Computed values

HfO2(-111) (monoclinic, hydroxylated, 2.3 terminal OH + 2.3 bridging OH + 2.3 H2O per nm²), surface Hf atom (bonded to 6 O, and to N of the adsorbate; 1.9 Å below the adsorbate-free surface's top heavy atom) beside reacted Hf(NEtMe)4 (turned into C12H33HfN4 (with H from the slab, on Hf and O)), coverage 0.76 per nm²; r2SCAN on r2SCAN+rVV10 geometries (remark: other products may be lower); Bader charge on Hf in the ground state: 2.65 e; Bader charge on core-ionised Hf, counting the hole's positive charge: 2.75 e